Simulation summary

1. trigonal Ga2Mn2Si (space group P-3m1, no. 164), -2% biaxial strain in the (0001) plane: PET-OMat-S (machine-learned potential) volume 14.0 Å3/atom
2. Zr2S2SeTe (space group P21/m): PET-OMat-S (machine-learned potential) (remark: doubtful: it relaxed to a cell whose proportions differ from the given one's by over 8%) volume 31.0 Å3/atom